Within Boltzmann equation in r2SCAN+U, MnFeGaO4 (Imma) (remark: without scattering by spins) is found to have a maximum-to-minimum directional phonon thermal conductivity ratio at 300 K from r²SCAN+U of 1.05, a lattice thermal conductivity along the least conductive direction at 300 K (r2SCAN+U) of 15.41 W m⁻¹ K⁻¹ and an orientation-averaged phonon thermal conductivity at T = 300 K from r²SCAN+U Boltzmann transport calculations of 15.64 W m⁻¹ K⁻¹.

Within Boltzmann equation in r2SCAN+U, Al2V2O7 (C2/c) (remark: without scattering by spins) is found to have a maximum-to-minimum directional phonon thermal conductivity ratio at 300 K from r²SCAN+U of 1.15, a lattice thermal conductivity along the least conductive direction at 300 K (r2SCAN+U) of 4.37 W m⁻¹ K⁻¹ and an orientation-averaged phonon thermal conductivity at T = 300 K from r²SCAN+U Boltzmann transport calculations of 4.79 W m⁻¹ K⁻¹.

SrCu(SeO3)2 (C2/c) was studied in Boltzmann equation in r2SCAN+U (remark: without scattering by spins), where its maximum-to-minimum directional phonon thermal conductivity ratio at 300 K from r²SCAN+U equals 2.15, its lattice thermal conductivity along the least conductive direction at 300 K (r2SCAN+U) equals 1.66 W m⁻¹ K⁻¹ and its orientation-averaged phonon thermal conductivity at T = 300 K from r²SCAN+U Boltzmann transport calculations equals 2.78 W m⁻¹ K⁻¹.

Within Boltzmann equation in r2SCAN+U, Fe8O9 (P-1) (remark: without scattering by spins) is found to have a maximum-to-minimum directional phonon thermal conductivity ratio at 300 K from r²SCAN+U of 1.17, a lattice thermal conductivity along the least conductive direction at 300 K (r2SCAN+U) of 3.77 W m⁻¹ K⁻¹ and an orientation-averaged phonon thermal conductivity at T = 300 K from r²SCAN+U Boltzmann transport calculations of 4.10 W m⁻¹ K⁻¹.

LaCrAsO6 (Cc) was studied in Boltzmann equation in r2SCAN+U (remark: without scattering by spins), where its maximum-to-minimum directional phonon thermal conductivity ratio at 300 K from r²SCAN+U equals 1.56, its lattice thermal conductivity along the least conductive direction at 300 K (r2SCAN+U) equals 3.20 W m⁻¹ K⁻¹ and its orientation-averaged phonon thermal conductivity at T = 300 K from r²SCAN+U Boltzmann transport calculations equals 4.20 W m⁻¹ K⁻¹.

CaFeO2 (P-42_1m) was studied in Boltzmann equation in r2SCAN+U (remark: without scattering by spins), where its maximum-to-minimum directional phonon thermal conductivity ratio at 300 K from r²SCAN+U equals 1.61, its lattice thermal conductivity along the least conductive direction at 300 K (r2SCAN+U) equals 6.17 W m⁻¹ K⁻¹ and its orientation-averaged phonon thermal conductivity at T = 300 K from r²SCAN+U Boltzmann transport calculations equals 8.68 W m⁻¹ K⁻¹.

Within Boltzmann equation in r2SCAN+U, NiAsO3 (P1) (remark: without scattering by spins) is found to have a maximum-to-minimum directional phonon thermal conductivity ratio at 300 K from r²SCAN+U of 2.26, a lattice thermal conductivity along the least conductive direction at 300 K (r2SCAN+U) of 4.02 W m⁻¹ K⁻¹ and an orientation-averaged phonon thermal conductivity at T = 300 K from r²SCAN+U Boltzmann transport calculations of 6.56 W m⁻¹ K⁻¹.

Within Boltzmann equation in r2SCAN+U, lithium iron phosphate (LiFePO4) (Pnma) (remark: without scattering by spins) is found to have a maximum-to-minimum directional phonon thermal conductivity ratio at 300 K from r²SCAN+U of 1.79, a lattice thermal conductivity along the least conductive direction at 300 K (r2SCAN+U) of 2.34 W m⁻¹ K⁻¹ and an orientation-averaged phonon thermal conductivity at T = 300 K from r²SCAN+U Boltzmann transport calculations of 3.27 W m⁻¹ K⁻¹.

Within Boltzmann equation in r2SCAN+U, ZnNi9O10 (P-1) (remark: without scattering by spins) is found to have a maximum-to-minimum directional phonon thermal conductivity ratio at 300 K from r²SCAN+U of 1.13, a lattice thermal conductivity along the least conductive direction at 300 K (r2SCAN+U) of 19.7 W m⁻¹ K⁻¹ and an orientation-averaged phonon thermal conductivity at T = 300 K from r²SCAN+U Boltzmann transport calculations of 21.05 W m⁻¹ K⁻¹.

MnBO3 (C2/c) was studied in Boltzmann equation in r2SCAN+U (remark: without scattering by spins), where its maximum-to-minimum directional phonon thermal conductivity ratio at 300 K from r²SCAN+U equals 2.62, its lattice thermal conductivity along the least conductive direction at 300 K (r2SCAN+U) equals 7.98 W m⁻¹ K⁻¹ and its orientation-averaged phonon thermal conductivity at T = 300 K from r²SCAN+U Boltzmann transport calculations equals 15.49 W m⁻¹ K⁻¹.

Within Boltzmann equation in r2SCAN+U, Co3(P2O7)2 (P2_1/c) (remark: without scattering by spins) is found to have a maximum-to-minimum directional phonon thermal conductivity ratio at 300 K from r²SCAN+U of 1.83, a lattice thermal conductivity along the least conductive direction at 300 K (r2SCAN+U) of 1.34 W m⁻¹ K⁻¹ and an orientation-averaged phonon thermal conductivity at T = 300 K from r²SCAN+U Boltzmann transport calculations of 2.02 W m⁻¹ K⁻¹.

Within Boltzmann equation in r2SCAN+U, gamma-sodium ferrite (remark: without scattering by spins) is found to have a maximum-to-minimum directional phonon thermal conductivity ratio at 300 K from r²SCAN+U of 1.5, a lattice thermal conductivity along the least conductive direction at 300 K (r2SCAN+U) of 3.33 W m⁻¹ K⁻¹ and an orientation-averaged phonon thermal conductivity at T = 300 K from r²SCAN+U Boltzmann transport calculations of 3.88 W m⁻¹ K⁻¹.

Within Boltzmann equation in r2SCAN+U, NiPdF6 (R-3) (remark: without scattering by spins) is found to have a maximum-to-minimum directional phonon thermal conductivity ratio at 300 K from r²SCAN+U of 1.42, a lattice thermal conductivity along the least conductive direction at 300 K (r2SCAN+U) of 11.11 W m⁻¹ K⁻¹ and an orientation-averaged phonon thermal conductivity at T = 300 K from r²SCAN+U Boltzmann transport calculations of 12.68 W m⁻¹ K⁻¹.

Within Boltzmann equation in r2SCAN+U, SrFe(PO4)F2 (P2_1/c) (remark: without scattering by spins) is found to have a maximum-to-minimum directional phonon thermal conductivity ratio at 300 K from r²SCAN+U of 2.04, a lattice thermal conductivity along the least conductive direction at 300 K (r2SCAN+U) of 0.85 W m⁻¹ K⁻¹ and an orientation-averaged phonon thermal conductivity at T = 300 K from r²SCAN+U Boltzmann transport calculations of 1.28 W m⁻¹ K⁻¹.

Within Boltzmann equation in r2SCAN+U, MnSn2O6 (P4_2/mnm) (remark: without scattering by spins) is found to have a maximum-to-minimum directional phonon thermal conductivity ratio at 300 K from r²SCAN+U of 1.19, a lattice thermal conductivity along the least conductive direction at 300 K (r2SCAN+U) of 27.62 W m⁻¹ K⁻¹ and an orientation-averaged phonon thermal conductivity at T = 300 K from r²SCAN+U Boltzmann transport calculations of 29.40 W m⁻¹ K⁻¹.

α-Cu3V2O8 (P-1) was studied in Boltzmann equation in r2SCAN+U (remark: without scattering by spins), where its maximum-to-minimum directional phonon thermal conductivity ratio at 300 K from r²SCAN+U equals 2.84, its lattice thermal conductivity along the least conductive direction at 300 K (r2SCAN+U) equals 1.45 W m⁻¹ K⁻¹ and its orientation-averaged phonon thermal conductivity at T = 300 K from r²SCAN+U Boltzmann transport calculations equals 2.82 W m⁻¹ K⁻¹.